Calculated properties

With r2SCAN, we obtain for Ag5In2Sn2 (P-1) a theoretical energy gap including spin-orbit interaction of 0.00 eV.